First-principles data

At the r2SCAN level, AgIn [Pnma] shows an incompressibility of 68 GPa.